| crystal | space group | case | theory | result |
|---|---|---|---|---|
| Tl2Ga2SeTe3 | Pma2 | - | DFT (PBEsol) | a-axis length 6.657 Å; lattice parameter b 8.267 Å; length of lattice vector c 8.249 Å; ρ 7.389 g/cm3; average distance from each atom to its closest neighbor 2.774 Å; mean Te–neighbor distance (2 nearest neighbors) 2.651 Å |
| Li₂BiNbO₆ | R-3, no. 148 | (11-20) surface, 10.5 Å film | DFT (PBE) | CBM depth below vacuum 6.22 eV |
| Sr₂ZrSnO₆ | P4/mbm, no. 127 | (100) surface, 5.8 Å film | r2SCAN meta-GGA | CBM depth below vacuum 2.31 eV |
| Hf2IrAgSn2 | R3m | neutral Ir-on-Hf antisite (10-fold site), 24-atom cell, from the pure elements | DFT-LDA | E_f 4.27 eV |